Simulation summary

compound  space group  system  method  result  expt.
Ti₇F₂₇  P1  -  r2SCAN+U+rVV10  volume 15 Å³ per atom  -
LaAsO₄  I4₁/amd  (100) surface plane  r2SCAN meta-GGA  ionization energy 7.4 eV  -
ordered BeTe₀.₅Se₀.₅  Cmmm  (110) surface plane  r2SCAN+rVV10  surface energy 0.4 J/m²  -
GaAl₂N₃  P6₁  (112̄0) surface plane  r2SCAN meta-GGA  ionization energy 5.8 eV  -
Sc₄GaS₅  R3̄m  -  r2SCAN meta-GGA  shear modulus 43 GPa; Young's modulus 108 GPa  -
TlCu₁₈In₈Ga₉O₃₆  P3̄m1  -  r2SCANh  formation energy -1.3 eV per atom  -
Mg₃WO₆  R3̄  compare: mixture  LDA against the same mixture relaxed again  energy in LDA above the mixture of its competing phases 38 meV per atom  -
Ni₈Al₂Si  I4/mmm  (114) surface plane, spin polarization neglected  r2SCAN meta-GGA  surface energy 2.3 J/m²  -
NaCaSn3GeAs4  Pm  -  r2SCAN+rVV10  formation energy -0.5 eV per atom  -
YCuO₂  P2₁/m  -  r2SCANh  theoretical band gap 2.5 eV  YCuO2 (phase not stated): optical gap 3.5 eV
Ta₄₉As₆Se₁₇  Pmm2  -  r2SCAN+rVV10  theoretical band gap 0.0 eV  -
Sr₂₉La₂O₃₂  I4/mmm  -  r2SCAN meta-GGA  magnetic moment 0.0 μB per atom  -
Tl₇RuP₈O₁₆F₁₆  C2/m  -  r2SCAN+rVV10  magnetic moment 0.0 μB per atom  -
Ti16WRu15  Fm-3m  -  r2SCAN meta-GGA  bulk modulus 228 GPa  -
Sc₂CoGa  Fm3̄m  spin polarization neglected  r2SCAN meta-GGA  density 5.41 g/cm³; cohesive energy 4.30 eV/atom; states at Fermi level 0.611 per eV per atom  -
ZrPtAu  P4̄m2  -  r2SCAN meta-GGA  magnetic moment 0.0 μB per atom  -